First-principles data

| compound | space group | case | theory | remark | density of states within about 0.4 eV of the Fermi energy [states/eV per atom] |
|---|---|---|---|---|---|
| W₃CsCl₉ | P3̄ | +1.6% biaxial strain in the (0001) plane | TPSS | doubtful: the average over energy may be far from the value at the Fermi level itself, and can even change the other way | 0.399 |
| Sr₈K₂Si₃S₅ | Fmm2 | - | PBEsol | doubtful | 0.464 |